DFT results

C13H16N2O3 in P-1 by r2SCAN+rVV10 shifted to the HSE06 gap → refractive index at 589 nm at 35° to the c axis 1.66, real part of the refractive index at 589 nm with the electric field 33° off the a axis 1.76, refractive index at 589 nm in a direction 37° from the b axis 2.08